DFT results

According to r²SCAN+rVV10, Al_5 on hydroxylated α-Al2O3(0001) (15.3 bridging OH nm⁻²) (most favorable adsorption geometry found, cluster unreacted with the surface) (remark: this method missed its lab check; rests on an intact structure that is metastable against reacting with the surface) has a binding energy per atom against isolated adatoms (positive if bound) of 1.18 eV, an energy per atom relative to the bulk metal of 1.24 eV, a binding energy per atom against free atoms (positive if bound) of 2.50 eV and an energy to split into adsorbed clusters of 3 and 2 atoms of 2.72 eV.
At the PBE0-D3(BJ)//ωB97X-D3(BJ) level, the removal of one chlorine atom from an isolated CCl3I molecule to leave CCl2I (remark: not checked against measurements) shows a bond dissociation energy at 0 K of 2.75 eV.
At the transition-state theory with Eckart tunneling on CCSD(T)//ωB97X-D3(BJ) level, the gas-phase ligand exchange SiH3N(CH3)2 + AlH(CH3)2 → SiH4 + Al(N(CH3)2)(CH3)2 (remark: not checked against measurements; overstated, as the saddle lies below the reactants) shows a log10 of the rate constant in cm³ molecule⁻¹ s⁻¹ (100 °C, high-pressure limit) of -10.4, a log10 of the rate constant in cm³ molecule⁻¹ s⁻¹ (200 °C, high-pressure limit) of -11.5, a log10 of the rate constant in cm³ molecule⁻¹ s⁻¹ (300 °C, high-pressure limit) of -12.3 and a log10 of the rate constant in cm³ molecule⁻¹ s⁻¹ (400 °C, high-pressure limit) of -12.7.
At the optB88-vdW//rev-vdW-DF2 level, an adlayer of NO on Mo(321) (1.11 nm² cell) (remark: the surface itself rearranges) shows a mean adsorption energy per adsorbate (negative if bound) (11.7 per nm²) of -3.26 eV.
According to harmonic transition-state theory on rev-vdW-DF2, the reaction Mo(N(CH3)2)N* → MoN* + N(CH3)2* on Mo/N-terminated β-Mo2N(001) (remark: this method missed its lab check on barriers) has a log10 of the forward rate constant in s⁻¹ (200 °C) of 0.6, a log10 of the forward rate constant in s⁻¹ (300 °C) of 2.7, a log10 of the forward rate constant in s⁻¹ (400 °C) of 4.3 and a log10 of the backward rate constant in s⁻¹ (300 °C, per site at unit coverages) of 9.5.
At the r²SCAN+rVV10 level, the reaction O-Mo(NtBu)2(NMe2)* + H2O + H2O → O-Mo(NtBu)2(OH)* + HNMe2 + H2O (co-reactant's ligand exchange; following O-H* + Mo(NtBu)2(NMe2)2 → O-Mo(NtBu)2(NMe2)* + HNMe2; the grafted Mo is bonded to one O of the surface) on α-cristobalite SiO2(101) with 4.9 Q3 silanols (single Si-OH) per nm² (1.63 nm² surface cell) shows a length of the new Mo-O bond in the product of 1.91 Å.
According to r²SCAN (VASP), substitutional Pb on the Si site at the (111) extrinsic stacking fault in cubic Si (Fd-3m) (charge state 0) has a Bader charge of Pb (on the site nearest the fault plane) of -0.1 e, a shortest Pb-Si distance (on the site nearest the fault plane) of 2.569 Å, a displacement of Pb off its site (on the site nearest the fault plane) of 0.00 Å, a Bader charge of Pb (far from the fault) of -0.2 e, a shortest Pb-Si distance (far from the fault) of 2.575 Å and a displacement of Pb off its site (far from the fault) of 0.00 Å.
At the r²SCAN+rVV10 level, tetragonal (P42/nmc) Hf0.5Zr0.5O2 with Ge on 6.25% of the cation sites (clamped to the polar phase's (001) plane at -3% biaxial strain, in its own lowest orientation, one quasi-random Hf15Zr15Ge2O64 cell) (remark: not checked against measurements; the tetragonal cell is distorted, and is tetragonal only on average) shows a shortest edge of the pseudocubic cell of 4.867 Å, a middle edge of the pseudocubic cell of 5.119 Å and a longest edge of the pseudocubic cell of 5.282 Å.
According to ωB97M-V//r²SCAN+rVV10, CoCp(CO)2 adsorbed on hydroxylated bixbyite Y2O3(111), with 3.1 bridging OH per nm² (non-dissociative adsorption, θ = 0.52 nm⁻²) (remark: not checked against measurements; a bond of the surface opens) has an adsorption energy (negative if bound) of -1.61 eV.
According to PBE0-D3(BJ), the gas-phase reaction ZnMe(CH2tBu) → ZnMe + CH2tBu has a Zn-C distance to the leaving ligand in the reactant of 1.941 Å, a total Wiberg-Mayer bond order to the leaving ligand of 0.54, a relaxed force constant of the bond that breaks of 218 N/m, a Bader charge on the leaving ligand in the reactant of -0.40 e and an electronic dissociation energy to unrelaxed fragments of 331 kJ/mol.
According to r²SCAN-D4//PBE0-D3(BJ), the gas-phase reaction ZnMe(SiCl3) → ZnMe + SiCl3 has a bond dissociation enthalpy at 298 K of 277.8 kJ/mol.
At the ωB97M-V/SMD//B3LYP-D4 level, the intermediate in the aqueous cleavage of the Si-O bond of Si(OSi(OH)3)(OH)2-OSi(OH)3 (a cluster model of SiO2) by OH⁻ (3 further explicit waters, etchant at 1 mol/L, associative path; at this point: adduct) shows a Si-O Wiberg bond order (bond to the leaving group) of 0.61, an intrinsic atomic orbital charge on the central Si of 1.86 e and an intrinsic atomic orbital charge on the leaving O of -1.02 e.
At the harmonic transition-state theory on RPBE//rev-vdW-DF2 level, the reaction SiN* → N* + Si* on Si-terminated PtSi(011) (axes b < a < c) (remark: the surface itself rearranges) shows a log10 of the forward rate constant in s⁻¹ (200 °C) of -2.8, a log10 of the forward rate constant in s⁻¹ (300 °C) of -0.1, a log10 of the forward rate constant in s⁻¹ (400 °C) of 1.8 and a log10 of the backward rate constant in s⁻¹ (300 °C, per site at unit coverages) of 7.7.
According to HSE06-D3(BJ)//r²SCAN+rVV10, the reaction H* + H* → H2(g) (recombinative desorption) at two neighbouring top atoms (Ga-H and Ga-H) on H-covered GaN(0001), with one Si atom in the nearest like top site that isn't bonded to the site (H on three top atoms in four, 1.05 nm² cell) (remark: r2SCAN+rVV10 missed its lab check on barriers) has an activation barrier of 2.16 eV and a reverse barrier (from the adsorbed products) of 0.07 eV.
According to DFT-r2SCAN, O vacancy near the amorphous ZrO2/amorphous Al2O3 interface (d = 1.7 Å from interface 2 into a-ZrO2, first shell 1 Al / 2 Zr, EF = EV (a-ZrO2), μ ref. O2 molecule) (remark: one site in one model; includes a wider rearrangement of the stack; the carrier is trapped on other atoms nearby; not converged with the cell's size; not checked against measurements) has a formation energy (charge +1) of 2.80 eV.
At the DFT-r2SCAN level, an O atom (bonded to 3 Ga; 2.84 Å from the defect) at interstitial H (charge -1; as H on metal; nearest metals Ga at 1.6 Å, Ga at 2.4 Å, Ga at 2.6 Å, Ga at 2.9 Å and Ga at 2.9 Å) in amorphous form of Ga2O3 (remark: such values missed their lab check; a learned potential made the glass; the structure isn't a minimum in HSE06; usually not the lowest form at this charge) shows a quadrupole coupling C_Q of ¹⁷O of -4.85 MHz and a field-gradient asymmetry η of 0.86.
At the ωB97M-V//ωB97X-D3(BJ) level, the P(NCO)2⁺ + NCO⁻ channel in the electron-impact ion-pair dissociation of gas-phase P(NCO)3 (remark: not checked against measurements) shows a thermochemical threshold energy at 0 K of 7.84 eV.
According to HSE06 on r²SCAN geometries, a Ga atom (bonded to 5 O at 1.83 to 2.19 Å) in amorphous InGaZnO4 of low density (5.53 g/cm³) (defect-free, quenched sample 2) (remark: such values missed their lab check; a learned potential made the glass) has a quadrupole coupling C_Q of ⁷¹Ga of 26.5 MHz.
At the r²SCAN+rVV10 level, polar orthorhombic ZrO2 (space group Pca2₁) ((111) film at -1% in-plane biaxial strain, single-domain switching via the tetragonal structure) (remark: this method missed its lab check; real films switch at far lower fields) shows an intrinsic coercive field from the path's steepest slope (forward) of 10.6 MV/cm and an intrinsic coercive field from the path's steepest slope (backward) of 10.5 MV/cm.
At the ωB97M-V//ωB97X-D3(BJ) level, the gas-phase dissociative ionization e⁻ + GaMe2Et → GaMeEt⁺ + CH3 + 2 e⁻ (remark: not checked against measurements) shows a thermochemical threshold energy at 0 K of 9.04 eV.
At the RPBE ΔSCF on r²SCAN+rVV10 geometries level, a surface Si atom (bonded to 3 Co and 3 Si, and to C of the adsorbate; level with the adsorbate-free surface's top heavy atom) beside intact adsorbed acetylacetone (enol) on adsorbate-free (111) surface of CoSi2 with Si/Co/Si as its top three atomic layers (coverage 0.91 × 10¹⁴ cm⁻²) (remark: its lab check passed, but had no case like this) shows a core-level Si 2p3/2 binding energy (from the Fermi level, calibrated to one measured line) of 99.38 eV and a core-level Si 2p3/2 binding-energy shift (relative to the substrate's own line) of -0.11 eV.
At the r²SCAN+rVV10 level, the reaction Ru(C6H6)(chd·H)* + H2 → RuH(C6H6)(chd·H)* + H* (with that H on an atom that held the fragment) on amorphous Si3N4 with 4.3 NH2 and 4.3 NH per nm², carrying the product of N-H* + Ru(C6H6)(chd) → N-Ru(C6H6)(chd·H)* (1.16 nm² supercell) (remark: not checked against measurements; a lower path may exist; its edge-sharing tetrahedra may be unusually reactive; one patch of a glass that a learned potential made; the precursor's own reaction is doubtful; the slab has a lower form) shows an activation barrier (from the adsorbed state) of 0.42 eV, a transition-state energy (relative to the separated reactants) of 0.31 eV and a largest barrier from a minimum on the path itself of 0.83 eV.
At the DFT-HSE06 level, the Na_Ga defect in CuAu-ordered Ga0.5Al0.5As (alloy with ordered site occupancies) (remark: may be too deep) shows a transition level above valence band (0/-1) of 0.30 eV, a transition level below conduction band (0/-1) of 1.54 eV, a transition level above valence band (-1/-2) of 0.72 eV and a transition level below conduction band (-1/-2) of 1.12 eV.
At the r²SCAN+rVV10 level, a 3-atom Ti cluster on bare cubic TaN(100), distorted (lowest form found, unreacted with the surface) (remark: this method missed its lab check; rests on an intact structure that is metastable against reacting with the surface; the slab's magnetism may be an artefact; a soft, vacancy-free slab, unlike the real crystal) shows a binding energy per atom against isolated adatoms (positive if bound) of 0.66 eV, an energy to detach one atom as an isolated adatom of 0.90 eV, an energy per atom relative to the bulk metal of 0.76 eV and a binding energy per atom against free atoms (positive if bound) of 4.11 eV.